Simulation summary

When the germanium–indium neutral-atom pair in isolation (lowest electronic state found, classical scattering, repulsive part of the potential, vs. center-of-mass energy) is calculated with scalar-relativistic CCSD(T) (remark: not checked against measurements), the diffusion cross-section Q⁽¹⁾ at E = 100 eV is 4.50 Å² and the diffusion cross-section Q⁽¹⁾ at E = 300 eV is 2.92 Å². We ran scalar-relativistic MP2 on the chlorine–technetium neutral-atom pair in isolation (lowest electronic state found, classical scattering, repulsive part of the potential, vs. center-of-mass energy) (remark: not checked against measurements) and found that its diffusion cross-section Q⁽¹⁾ at E = 100 eV is 3.80 Å², its diffusion cross-section Q⁽¹⁾ at E = 300 eV is 2.37 Å², its diffusion cross-section Q⁽¹⁾ at E = 1000 eV is 1.23 Å² and its diffusion cross-section Q⁽¹⁾ at E = 3000 eV is 0.595 Å². We ran scalar-relativistic PBE0 on an isolated pair of neutral Sb and Lu atoms (lowest electronic state found, classical scattering by the repulsive part of the potential, by centre-of-mass energy) (remark: not checked against measurements) and found that its diffusion cross-section Q⁽¹⁾ at E = 100 eV is 5.59 Å², its diffusion cross-section Q⁽¹⁾ at E = 300 eV is 3.57 Å², its diffusion cross-section Q⁽¹⁾ at E = 1000 eV is 2.03 Å² and its diffusion cross-section Q⁽¹⁾ at E = 3000 eV is 1.14 Å². We ran scalar-relativistic Hartree-Fock on the beryllium–tin neutral-atom pair in isolation (lowest electronic state found, classical scattering, repulsive part of the potential, vs. center-of-mass energy) (remark: not checked against measurements) and found that its diffusion cross-section Q⁽¹⁾ at E = 100 eV is 2.52 Å², its diffusion cross-section Q⁽¹⁾ at E = 300 eV is 1.37 Å², its diffusion cross-section Q⁽¹⁾ at E = 1000 eV is 0.594 Å² and its diffusion cross-section Q⁽¹⁾ at E = 3000 eV is 0.245 Å². We ran scalar-relativistic MP2 on the boron–germanium neutral-atom pair in isolation (lowest electronic state found, classical scattering, repulsive part of the potential, vs. center-of-mass energy) (remark: not checked against measurements) and found that its diffusion cross-section Q⁽¹⁾ at E = 100 eV is 2.06 Å², its diffusion cross-section Q⁽¹⁾ at E = 300 eV is 1.10 Å², its diffusion cross-section Q⁽¹⁾ at E = 1000 eV is 0.502 Å² and its diffusion cross-section Q⁽¹⁾ at E = 3000 eV is 0.199 Å². When an isolated pair of neutral I and Lu atoms (lowest electronic state found, classical scattering by the repulsive part of the potential, by centre-of-mass energy) is calculated with scalar-relativistic ωB97M-V (remark: not checked against measurements), the diffusion cross-section Q⁽¹⁾ at E = 100 eV is 5.87 Å², the diffusion cross-section Q⁽¹⁾ at E = 300 eV is 3.69 Å², the diffusion cross-section Q⁽¹⁾ at E = 1000 eV is 2.07 Å² and the diffusion cross-section Q⁽¹⁾ at E = 3000 eV is 1.16 Å². We ran scalar-relativistic ωB97M-V on the manganese–gold neutral-atom pair in isolation (lowest electronic state found, classical scattering, repulsive part of the potential, vs. center-of-mass energy) (remark: not checked against measurements) and found that its diffusion cross-section Q⁽¹⁾ at E = 100 eV is 4.43 Å², its diffusion cross-section Q⁽¹⁾ at E = 300 eV is 2.79 Å², its diffusion cross-section Q⁽¹⁾ at E = 1000 eV is 1.59 Å² and its diffusion cross-section Q⁽¹⁾ at E = 3000 eV is 0.881 Å². We ran scalar-relativistic PBE0 on the lithium–cadmium neutral-atom pair in isolation (lowest electronic state found, classical scattering, repulsive part of the potential, vs. center-of-mass energy) (remark: not checked against measurements) and found that its diffusion cross-section Q⁽¹⁾ at E = 100 eV is 2.12 Å², its diffusion cross-section Q⁽¹⁾ at E = 300 eV is 1.09 Å², its diffusion cross-section Q⁽¹⁾ at E = 1000 eV is 0.464 Å² and its diffusion cross-section Q⁽¹⁾ at E = 3000 eV is 0.186 Å².